First-principles data

With rev-vdW-DF2, we obtain for the band of the Si-O stretch of O bonded to Hf and Si (mixed with the Si-O stretch of OH bonded to Si; antisymmetric Hf-O stretch of O bonded to Hf and Si; the lower in wavenumber of 2 such; one mode per cell) at the reacting site after the step O-H* + O-HfCl3* → (O)2HfCl2* + HCl (earlier: HfCl4 binds at O-H and loses Cl as HCl) on SiO2 (amorphous, surface OH: 4.1 nm⁻²) (slab model with a cell area of 1.5 nm²) (remark: not checked against measurements; one small patch, and a learned potential made the glass; the product may have lower forms) an IR intensity per cell from the dynamic dipole normal to the surface of 3.4 km/mol.